[DFT (PBEsol)] Ti3AlC (Pm-3m), (001) in-plane biaxial strain of +2.4%, no out-of-plane cell relaxation: electronic DOS in a window of about ±0.2 eV centered on the Fermi energy = 0.647 states/eV per atom, strain energy per atom = 20.07 meV atom⁻¹, direction-averaged in-plane stress σ_ip (positive for tension) = 8.818 GPa
[HSE06 hybrid DFT] Hf3Bi (Pm-3n): electronic DOS in a window of about ±0.2 eV centered on the Fermi energy = 0.933 states/eV per atom
[mBEEF] V3NbN4 (I4/mmm): electronic DOS in a window of about ±0.2 eV centered on the Fermi energy = 0.788 states/eV per atom
[r2SCAN meta-GGA] TaPt6Al (P4/mmm): electronic DOS in a window of about ±0.2 eV centered on the Fermi energy = 0.183 states/eV per atom
[DFT (PBEsol)] Cu2Ag (P4/nmm): electronic DOS in a window of about ±0.2 eV centered on the Fermi energy = 0.307 states/eV per atom, directionally averaged bare plasma frequency = 7.935 eV, basal-plane Drude plasma energy ħω_p = 7.819 eV, intraband plasma frequency ω_p (E ∥ c) = 8.161 eV, bulk resistivity × MFP, directional mean = 8.346 10⁻¹⁶ Ω m², ρ_0λ within the basal plane = 8.633 10⁻¹⁶ Ω m²
[HISS] Mg5Pt3 (Cmmm) (remark: doubtful: it relaxed to a cell whose proportions differ from the given one's by over 8%): electronic DOS in a window of about ±0.2 eV centered on the Fermi energy = 0.230 states/eV per atom
[r2SCAN meta-GGA] CaLaPdCu (Amm2): electronic DOS in a window of about ±0.2 eV centered on the Fermi energy = 0.657 states/eV per atom, mean Fermi velocity ⟨v_F⟩ = 4.002 10⁵ m/s, directionally averaged bare plasma frequency = 3.801 eV, bulk resistivity × MFP, directional mean = 16.13 10⁻¹⁶ Ω m²
[DFT (PBEsol)] Mn4ZnAl (Cmmm): electronic DOS in a window of about ±0.2 eV centered on the Fermi energy = 0.773 states/eV per atom, G_VRH = 126.6 GPa, E_VRH = 318.6 GPa, Poisson's ratio (Voigt–Reuss–Hill average) = 0.259, polycrystalline P-wave velocity = 7.113 km/s, polycrystalline shear wave velocity = 4.059 km/s